{"compound": "Ag-Cu-Bi compound AgCu2Bi", "space_group": "No. 59", "method": "N12", "remark": "doubtful: it relaxed to a cell whose proportions differ from the given one's by over 8%", "formation energy from the elements [eV atom⁻¹]": 0.09}
{"compound": "magnesium gold fluoride MgAu2F8", "space_group": "No. 12", "method": "rVV10", "formation energy from the elements [eV atom⁻¹]": -1.82}
{"compound": "CuSrGe2Si", "space_group": "No. 107", "method": "SevenNet-0 (machine-learned potential)", "formation energy from the elements [eV atom⁻¹]": -0.33}
{"compound": "silver zinc lead telluride Ag2ZnPbTe4", "space_group": "No. 82", "method": "GGA-PBEsol", "formation energy from the elements [eV atom⁻¹]": -0.11}
{"compound": "CdZnAs2O7", "space_group": "No. 9", "method": "r²SCAN", "formation energy from the elements [eV atom⁻¹]": -1.44}
{"compound": "delafossite CuYO2", "space_group": "No. 166", "method": "GGA-PBEsol", "formation energy from the elements [eV atom⁻¹]": -2.45}
{"compound": "GaVO4", "space_group": "F-43m", "method": "GGA-PBEsol", "formation energy from the elements [eV atom⁻¹]": -2.18}
{"compound": "titanium palladium germanide TiPdGe", "space_group": "No. 62", "method": "SOGGA", "formation energy from the elements [eV atom⁻¹]": -0.82}
{"compound": "Mg4SSe2Te", "space_group": "Pmm2", "method": "GGA-PBEsol", "formation energy from the elements [eV atom⁻¹]": -1.15}
{"compound": "RhCu2Al2", "space_group": "P3m1", "method": "AM05", "formation energy from the elements [eV atom⁻¹]": -0.33}
{"compound": "iridium gallium boride Ir3Ga2B", "space_group": "No. 25", "method": "GGA-PBEsol", "formation energy from the elements [eV atom⁻¹]": -0.34}
{"compound": "Fe-Co-Ga compound FeCo3Ga4", "space_group": "No. 123", "method": "MACE-MPA-0 (machine-learned potential)", "formation energy from the elements [eV atom⁻¹]": -0.24}